the gas-phase dissociative electron attachment e⁻ + IrS3 → IrS2 + S⁻
functional: r2SCAN-D4//ωB97X-D3(BJ)
remark: not checked against measurements
thermochemical threshold energy at 0 K: 2.08 eV

aqueous cleavage of the Si-O bond of Si(CH3)3-OSiH3 (a cluster model of a low-k organosilicate) by acetic acid, associative pathway, 3 additional explicit waters, etchant concentration 1 mol/L
functional: PBE0-D3(BJ)/SMD//B3LYP-D4
remark: this method missed its lab check; in ωB97M-V/SMD it lies below a neighboring minimum, so is no barrier from that side
Gibbs energy of the second transition state relative to the separated reactants (Si-O breaks and H transfer, 25 °C): 109.6 kJ/mol